| Formula | Theory | Remark | Result |
|---|---|---|---|
| decomposition of surface-bound RhCl(PF3)2 to surface-bound Rh(PF3)2 and chlorine adatom on Rh(211) | harmonic transition-state theory on rev-vdW-DF2 | this method missed its lab check on barriers; a bond is so stretched that an adsorbate may be little more than its pieces; it probably has a faster way to split | log10 of the forward rate constant in s⁻¹ (200 °C) 11.5; log10 of the forward rate constant in s⁻¹ (300 °C) 11.6; log10 of the forward rate constant in s⁻¹ (400 °C) 11.7 |
| PH* dissociation to H* and P* on the Ru(0001) surface | harmonic transition-state theory on RPBE//rev-vdW-DF2 | - | log10 of the forward rate constant in s⁻¹ (200 °C) 12.3; log10 of the forward rate constant in s⁻¹ (300 °C) 12.5; log10 of the forward rate constant in s⁻¹ (400 °C) 12.7; log10 of the backward rate constant in s⁻¹ (300 °C, per site at unit coverages) 7.9 |